Calculated properties

| Crystal | Symmetry | Case | Method | Result |
|---|---|---|---|---|
| Ti2ZrCN2 | I4mm, no. 107 | - | DFT-PBEsol | volume 10.5 Å³ per atom |
| KHgAs | P63/mmc, no. 194 | (11-20) face, thickness t = 9.0 Å | DFT-PBEsol | surface energy 0.38 J/m² |